Calculations on Ni3Cu3Sn2 (#6) with DFT-PBEsol yield a density of states N(E) averaged over approximately EF ± 0.2 eV of 0.481 states/eV per atom.
With DFT-PBEsol, we obtain for Ag2Cu3Al3 (C2/m) (at 6 GPa) a density of states N(E) averaged over approximately EF ± 0.2 eV of 0.219 states/eV per atom.
With DFT (LDA), we obtain for BaSrPb2O6 (P4/mmm) (remark: doubtful) a density of states N(E) averaged over approximately EF ± 0.2 eV of 0.148 states/eV per atom.
With DFT-r2SCAN, we obtain for BaPd2Bi2 (#123) a density of states N(E) averaged over approximately EF ± 0.2 eV of 0.454 states/eV per atom.
Calculations on hcp iron with r²SCAN+rVV10 yield a density of states N(E) averaged over approximately EF ± 0.2 eV of 1.164 states/eV per atom and a Fermi velocity averaged over the Fermi surface of 3.829 10⁵ m/s.
Calculations on Ni4GeSi3 (#6) (-1.2% equibiaxial strain in (001)) with DFT-PBEsol yield a density of states N(E) averaged over approximately EF ± 0.2 eV of 0.290 states/eV per atom, an E(ε) − E(0) of 3.352 meV per atom and a ⟨σ∥⟩ (tension positive) of -3.495 GPa.
Calculations on HfTaSe4 (#10) with r²SCAN+rVV10 yield a density of states N(E) averaged over approximately EF ± 0.2 eV of 0.334 states/eV per atom.
With DFT-PBEsol, we obtain for CoPd (#187) (under uniaxial strain of +0.75% in the [0001] direction) a density of states N(E) averaged over approximately EF ± 0.2 eV of 1.030 states/eV per atom, a Fermi velocity averaged over the Fermi surface of 3.335 10⁵ m/s, a DOS spin polarization near EF of -73.81 %, a highest spin moment of any atom of 1.926 μ_B, an E(ε) − E(0) of 0.693 meV per atom and a uniaxial stress (+ tensile, − compressive) of 2.276 GPa. In the lab, unstrained CoPd (phase not stated) shows an ordered moment of 1.97 μB (for Co, neutron diffraction).
With DFT-PBE, we obtain for NiCu2Ag (#123) (remark: doubtful) a density of states N(E) averaged over approximately EF ± 0.2 eV of 0.527 states/eV per atom and a Fermi velocity averaged over the Fermi surface of 4.908 10⁵ m/s.
Calculations on TaNbP2 (#59) with DFT-r2SCAN yield a density of states N(E) averaged over approximately EF ± 0.2 eV of 0.564 states/eV per atom.
With DFT-PBE, we obtain for Ti3NiSi4 (#6) (-1% equibiaxial strain in (001)) a density of states N(E) averaged over approximately EF ± 0.2 eV of 0.536 states/eV per atom, an E(ε) − E(0) of 1.144 meV per atom and a ⟨σ∥⟩ (tension positive) of -1.209 GPa.
Calculations on hcp tantalum metal (#194) with PBEsol+SOC yield a density of states N(E) averaged over approximately EF ± 0.2 eV of 1.295 states/eV per atom.
Calculations on HfNbN2 (#187) with DFT (LDA) yield a density of states N(E) averaged over approximately EF ± 0.2 eV of 0.335 states/eV per atom and a Fermi velocity averaged over the Fermi surface of 4.724 10⁵ m/s.
Calculations on PbGe2SnTe5 (#156) (+1% equibiaxial strain in (0001)) with rev-vdW-DF2 yield a density of states N(E) averaged over approximately EF ± 0.2 eV of 0.516 states/eV per atom, an E(ε) − E(0) of 0.969 meV per atom and a ⟨σ∥⟩ (tension positive) of 0.530 GPa.
With DFT-PBE, we obtain for CrOsHgZn (#99) (at a pressure of 8 GPa) a density of states N(E) averaged over approximately EF ± 0.2 eV of 0.876 states/eV per atom, a Fermi velocity averaged over the Fermi surface of 2.704 10⁵ m/s, a DOS spin polarization near EF of 52.36 % and a highest spin moment of any atom of 2.803 μ_B.
Calculations on MoWP2I2 (#187) (at a pressure of 1 GPa) with PBE+D3(BJ) yield a density of states N(E) averaged over approximately EF ± 0.2 eV of 0.648 states/eV per atom.